Calculated properties

Task: estimate the r2SCAN result for an In atom (bonded to 5 O; 3.18 Å from the defect) at an O vacancy with one H 3.9 Å away (charge +1; as H on metal; the missing O was bonded to 1 In and 3 Zn; the metals nearest to the vacant site are Zn at 2.0 Å, Zn at 2.1 Å, Zn at 2.4 Å, In at 2.5 Å and In at 3.0 Å) in amorphous In-Ga-Zn-O (In:Ga:Zn = 3:1:1) (remark: not checked against measurements; a learned potential made the glass; without the cell's charged background, about 0.2 eV higher per unit of positive charge; with the core hole its sign may differ).
Answer: In 1s binding energy shift in the initial-state approximation, relative to the In mean in the pristine film 0.15 eV and change in the atom's initial-state In 1s binding energy on introducing the defect -0.01 eV

Q: What does r2SCAN give for an In atom (neighbours O at 2.09, 2.11, 2.17, 2.25, 2.30 and 2.37 Å; nearest metal In at 3.21 Å) in amorphous In2O3 (defect-free, quenched sample 5) (remark: not checked against measurements; a learned potential made the glass)?
A: The In 1s binding energy shift in the initial-state approximation, relative to the In mean in the pristine film is -0.11 eV.

Q: What does r2SCAN give for an In atom (bonded to 6 O; 3.20 Å from the defect) at an O vacancy holding two H (charge +2; as one H on metal and a hydroxyl; the missing O was bonded to 2 In and 2 Ga; nearest metals Ga at 1.7 Å, In at 2.3 Å, In at 2.4 Å, Ga at 2.6 Å and In at 3.5 Å) in amorphous In-Ga-Zn-O (In:Ga:Zn = 3:2:1) (remark: not checked against measurements; a learned potential made the glass; without the cell's charged background, about 0.2 eV higher per unit of positive charge; with the core hole its sign may differ)?
A: The In 1s binding energy shift in the initial-state approximation, relative to the In mean in the pristine film is 0.08 eV and the change in the atom's initial-state In 1s binding energy on introducing the defect is 0.11 eV.

Task: estimate the r2SCAN result for an In atom (neighbours O at 2.12, 2.17, 2.18, 2.26 and 2.31 Å; H at 1.94 Å; nearest metal Zn at 3.22 Å; 1.94 Å from the defect) at interstitial H (charge -1; as H on metal; nearest metals In at 1.9 Å, In at 2.0 Å, In at 2.9 Å, In at 3.1 Å and In at 3.3 Å) in a-In-Zn-O (cation ratio In:Zn = 5:1) (remark: not checked against measurements; a learned potential made the glass; usually not the lowest form at this charge; includes a lasting rearrangement of the glass; without the cell's charged background, about 0.2 eV higher per unit of positive charge; with the core hole its sign may differ).
Answer: In 1s binding energy shift in the initial-state approximation, relative to the In mean in the pristine film 0.28 eV and change in the atom's initial-state In 1s binding energy on introducing the defect 0.16 eV

Task: estimate the r2SCAN result for an In atom (bonded to 6 O; 3.82 Å from the defect) at an O vacancy holding one H (charge -1; as H on metal; the missing O was bonded to 1 In and 2 Ga; nearest metals Ga at 1.7 Å, In at 1.9 Å, Ga at 2.1 Å, Ga at 3.1 Å and Ga at 3.6 Å) in a-In-Ga-O (cation ratio In:Ga = 1:5) (remark: not checked against measurements; a learned potential made the glass; metals trap two of the electrons, and in HSE06 such forms are almost never as stable as charge +1; without the cell's charged background, about 0.2 eV higher per unit of positive charge; with the core hole its sign may differ).
Answer: In 1s binding energy shift in the initial-state approximation, relative to the In mean in the pristine film -0.21 eV and change in the atom's initial-state In 1s binding energy on introducing the defect -0.47 eV

Q: What does r2SCAN give for an In atom (bonded to 4 O and 1 H; to 5 O without the defect; 1.86 Å from the defect) at interstitial H (charge -1; as H on metal; nearest metals Zn at 1.6 Å, In at 1.9 Å, Ga at 2.8 Å, In at 2.9 Å and Ga at 3.0 Å) in amorphous In-Ga-Zn oxide (In:Ga:Zn = 4:1:1) (remark: not checked against measurements; a learned potential made the glass; usually not the lowest form at this charge; includes a lasting rearrangement of the glass; without the cell's charged background, about 0.2 eV higher per unit of positive charge; with the core hole its sign may differ)?
A: The In 1s binding energy shift in the initial-state approximation, relative to the In mean in the pristine film is 0.23 eV and the change in the atom's initial-state In 1s binding energy on introducing the defect is 0.42 eV.

Q: What does r2SCAN give for an In atom (bonded to 6 O; to 5 O without the defect; 3.28 Å from the defect) at interstitial H (charge -1; as a hydroxyl; nearest metals Ga at 2.5 Å, In at 2.5 Å, In at 2.9 Å, In at 2.9 Å and Ga at 2.9 Å) in amorphous In-Ga oxide (In:Ga = 2:1) (remark: not checked against measurements; a learned potential made the glass; metals trap two of the electrons, and in HSE06 such forms are almost never as stable as charge +1; includes a lasting rearrangement of the glass; without the cell's charged background, about 0.2 eV higher per unit of positive charge; with the core hole its sign may differ)?
A: The In 1s binding energy shift in the initial-state approximation, relative to the In mean in the pristine film is 0.13 eV and the change in the atom's initial-state In 1s binding energy on introducing the defect is 0.02 eV.

Task: estimate the r2SCAN result for an In atom (neighbours O at 2.09, 2.15, 2.18, 2.20, 2.23 and 2.30 Å; nearest metal Ga at 3.01 Å; 2.77 Å from the defect) at interstitial H (charge +1; as a hydroxyl; nearest metals Ga at 2.5 Å, Ga at 2.5 Å, In at 2.8 Å, In at 2.8 Å and Ga at 3.2 Å) in amorphous InGaZnO4 (remark: not checked against measurements; a learned potential made the glass; includes a lasting rearrangement of the glass; without the cell's charged background, about 0.2 eV higher per unit of positive charge; with the core hole its sign may differ).
Answer: In 1s binding energy shift in the initial-state approximation, relative to the In mean in the pristine film -0.24 eV and change in the atom's initial-state In 1s binding energy on introducing the defect -0.48 eV

Task: estimate the r2SCAN result for an In atom (bonded to 6 O; to 5 O without the defect; 3.32 Å from the defect) at an O vacancy holding one H (charge -1; as H on metal; the missing O was bonded to 2 In and 1 Ga; nearest metals In at 1.6 Å, In at 2.1 Å, Ga at 2.4 Å, Zn at 3.6 Å and In at 3.9 Å) in amorphous In-Ga-Zn-O (In:Ga:Zn = 10:1:1) (remark: not checked against measurements; a learned potential made the glass; it may ionize in a larger cell; metals trap two of the electrons, and in HSE06 such forms are almost never as stable as charge +1; without the cell's charged background, about 0.2 eV higher per unit of positive charge; with the core hole its sign may differ).
Answer: In 1s binding energy shift in the initial-state approximation, relative to the In mean in the pristine film -0.01 eV and change in the atom's initial-state In 1s binding energy on introducing the defect -0.02 eV

Task: estimate the r2SCAN result for an In atom (bonded to 5 O and 1 H; to 5 O without the defect; 1.95 Å from the defect) at interstitial H (charge -1; as H on metal; nearest metals Ga at 1.9 Å, In at 1.9 Å, Ga at 3.0 Å, Ga at 3.2 Å and Ga at 3.3 Å) in amorphous In-Ga-Zn-O (In:Ga:Zn = 2:3:1) (remark: not checked against measurements; a learned potential made the glass; usually not the lowest form at this charge; without the cell's charged background, about 0.2 eV higher per unit of positive charge; with the core hole its sign may differ).
Answer: In 1s binding energy shift in the initial-state approximation, relative to the In mean in the pristine film -0.43 eV and change in the atom's initial-state In 1s binding energy on introducing the defect -0.51 eV

Task: estimate the r2SCAN result for an In atom (neighbours O at 2.09, 2.12, 2.16, 2.24, 2.35 and 2.44 Å; nearest metal Zn at 3.07 Å) in amorphous In-Zn oxide (In:Zn = 1:5) (defect-free, quenched sample 6) (remark: not checked against measurements; a learned potential made the glass).
Answer: In 1s binding energy shift in the initial-state approximation, relative to the In mean in the pristine film 0.01 eV

Task: estimate the r2SCAN result for an In atom (bonded to 5 O; 2.48 Å from the defect) at an O vacancy holding one H (charge -1; as H on metal; the missing O was bonded to 2 In and 2 Zn; nearest metals Zn at 2.1 Å, Zn at 2.2 Å, In at 2.5 Å, In at 2.5 Å and In at 3.2 Å) in a-In-Zn-O (cation ratio In:Zn = 2:1) (remark: not checked against measurements; a learned potential made the glass; the structure isn't a minimum in HSE06; it may ionize in a larger cell; metals trap two of the electrons, and in HSE06 such forms are almost never as stable as charge +1; includes a lasting rearrangement of the glass; without the cell's charged background, about 0.2 eV higher per unit of positive charge; with the core hole its sign may differ).
Answer: In 1s binding energy shift in the initial-state approximation, relative to the In mean in the pristine film 0.41 eV and change in the atom's initial-state In 1s binding energy on introducing the defect 0.18 eV

Task: estimate the r2SCAN result for an In atom (bonded to 6 O; 3.85 Å from the defect) at an O vacancy holding one H (charge -1; as H on metal; the missing O was bonded to 1 In and 3 Zn; nearest metals Zn at 1.9 Å, Zn at 2.1 Å, Zn at 2.1 Å, In at 2.2 Å and Zn at 3.1 Å) in a-In-Zn-O (cation ratio In:Zn = 1:3) (remark: not checked against measurements; a learned potential made the glass; it may ionize in a larger cell; metals trap two of the electrons, and in HSE06 such forms are almost never as stable as charge +1; without the cell's charged background, about 0.2 eV higher per unit of positive charge; with the core hole its sign may differ).
Answer: In 1s binding energy shift in the initial-state approximation, relative to the In mean in the pristine film -0.27 eV and change in the atom's initial-state In 1s binding energy on introducing the defect -0.09 eV

Task: estimate the r2SCAN result for an In atom (bonded to 5 O; to 6 O without the defect; 2.58 Å from the defect) at an O vacancy (charge 0; the missing O was bonded to 3 In and 1 Ga; nearest metals In at 1.7 Å, Ga at 1.8 Å, In at 2.2 Å, In at 2.6 Å and Ga at 3.0 Å) in amorphous In-Ga oxide (In:Ga = 1:1) (remark: not checked against measurements; a learned potential made the glass; with the core hole its sign may differ).
Answer: In 1s binding energy shift in the initial-state approximation, relative to the In mean in the pristine film -0.08 eV and change in the atom's initial-state In 1s binding energy on introducing the defect 0.23 eV

Task: estimate the r2SCAN result for an In atom (bonded to 5 O and 2 H; to 6 O without the defect; 1.86 Å from the defect) at an O vacancy holding two H (charge 0; as two H on metals; the missing O was bonded to 3 In and 1 Ga; nearest metals In at 2.1 Å, Ga at 2.2 Å, In at 2.3 Å, In at 2.4 Å and In at 3.3 Å) in a-In-Ga-O (cation ratio In:Ga = 3:1) (remark: not checked against measurements; a learned potential made the glass; with the core hole its sign may differ).
Answer: In 1s binding energy shift in the initial-state approximation, relative to the In mean in the pristine film -0.02 eV and change in the atom's initial-state In 1s binding energy on introducing the defect 0.27 eV

Task: estimate the r2SCAN result for an In atom (with a share of the trapped electrons; neighbours O at 2.06, 2.18 and 2.23 Å; nearest metal Zn at 2.64 Å; 1.6 Å from the defect) at an O vacancy with one H 4.2 Å away (charge -1; as H on metal; the missing O was bonded to 2 In and 2 Zn; the metals nearest to the vacant site are In at 1.6 Å, Zn at 2.0 Å, Zn at 2.5 Å, In at 3.1 Å and Zn at 3.3 Å) in a-In-Zn-O (cation ratio In:Zn = 1:2) (remark: not checked against measurements; a learned potential made the glass; it may ionize in a larger cell; metals trap two of the electrons, and in HSE06 such forms are almost never as stable as charge +1; without the cell's charged background, about 0.2 eV higher per unit of positive charge; with the core hole its sign may differ).
Answer: In 1s binding energy shift in the initial-state approximation, relative to the In mean in the pristine film 0.06 eV and change in the atom's initial-state In 1s binding energy on introducing the defect 0.17 eV

Q: What does r2SCAN give for an In atom (with a share of the trapped electrons; neighbours O at 2.13, 2.24, 2.32 and 2.38 Å; nearest metal In at 2.84 Å; 3.28 Å from the defect) at interstitial H (charge -1; as a hydroxyl; nearest metals In at 2.7 Å, Zn at 2.7 Å, Ga at 2.8 Å, Zn at 2.8 Å and Zn at 3.3 Å) in amorphous In-Ga-Zn-O (In:Ga:Zn = 5:1:6) (remark: not checked against measurements; a learned potential made the glass; it may ionize in a larger cell; metals trap two of the electrons, and in HSE06 such forms are almost never as stable as charge +1; without the cell's charged background, about 0.2 eV higher per unit of positive charge; with the core hole its sign may differ)?
A: The In 1s binding energy shift in the initial-state approximation, relative to the In mean in the pristine film is 0.20 eV and the change in the atom's initial-state In 1s binding energy on introducing the defect is 0.14 eV.

Q: What does r2SCAN give for an In atom (bonded to 6 O; 2.61 Å from the defect) at interstitial H (charge -1; as a hydroxyl; nearest metals Zn at 2.6 Å, In at 2.6 Å, In at 2.9 Å, In at 2.9 Å and In at 3.0 Å) in amorphous In-Ga-Zn oxide (In:Ga:Zn = 2:1:2) (remark: not checked against measurements; a learned potential made the glass; it may ionize in a larger cell; metals trap two of the electrons, and in HSE06 such forms are almost never as stable as charge +1; without the cell's charged background, about 0.2 eV higher per unit of positive charge; with the core hole its sign may differ)?
A: The In 1s binding energy shift in the initial-state approximation, relative to the In mean in the pristine film is -0.79 eV and the change in the atom's initial-state In 1s binding energy on introducing the defect is -0.28 eV.

Q: What does r2SCAN give for an In atom (bonded to 6 O; 3.53 Å from the defect) at an O vacancy holding one H (charge -1; as H on metal; the missing O was bonded to 2 In, 1 Ga and 1 Zn; nearest metals In at 1.8 Å, In at 2.2 Å, Ga at 2.4 Å, Zn at 2.8 Å and Zn at 3.4 Å) in amorphous In-Ga-Zn oxide (In:Ga:Zn = 2:1:3) (remark: not checked against measurements; a learned potential made the glass; it may ionize in a larger cell; metals trap two of the electrons, and in HSE06 such forms are almost never as stable as charge +1; includes a lasting rearrangement of the glass; without the cell's charged background, about 0.2 eV higher per unit of positive charge; with the core hole its sign may differ)?
A: The In 1s binding energy shift in the initial-state approximation, relative to the In mean in the pristine film is 0.22 eV and the change in the atom's initial-state In 1s binding energy on introducing the defect is 0.03 eV.

Q: What does r2SCAN give for an In atom (bonded to 5 O; 3.93 Å from the defect) at an O vacancy (charge +2; the missing O was bonded to 1 In and 2 Ga; nearest metals Ga at 2.1 Å, In at 2.1 Å, Ga at 2.2 Å, Ga at 2.6 Å and Ga at 3.4 Å) in a-In-Ga-O (cation ratio In:Ga = 1:2) (remark: not checked against measurements; a learned potential made the glass; without the cell's charged background, about 0.2 eV higher per unit of positive charge; with the core hole its sign may differ)?
A: The In 1s binding energy shift in the initial-state approximation, relative to the In mean in the pristine film is 0.49 eV.

Q: What does r2SCAN give for an In atom (bonded to 5 O; 3.90 Å from the defect) at an O vacancy with one H 2.1 Å away (charge -1; as H on metal; the missing O was bonded to 2 Ga and 1 Zn; the metals nearest to the vacant site are Ga at 1.6 Å, Zn at 1.9 Å, Ga at 1.9 Å, Ga at 2.7 Å and Zn at 3.4 Å) in amorphous In-Ga-Zn-O (In:Ga:Zn = 2:1:1) (remark: not checked against measurements; a learned potential made the glass; it may ionize in a larger cell; metals trap two of the electrons, and in HSE06 such forms are almost never as stable as charge +1; without the cell's charged background, about 0.2 eV higher per unit of positive charge; with the core hole its sign may differ)?
A: The In 1s binding energy shift in the initial-state approximation, relative to the In mean in the pristine film is 0.15 eV and the change in the atom's initial-state In 1s binding energy on introducing the defect is 0.04 eV.